Calculated properties

| Compound | Space group | System | Method | Density of states within about 0.4 eV of the Fermi energy [states/eV per atom] |
|---|---|---|---|---|
| orthorhombic Ba4BiP | Cmcm | - | r²SCAN+D3(BJ) | 0.534 |
| ZrTiN2 | P4/mmm | neutral O interstitial, 32-atom cell | LDA | 0.405 |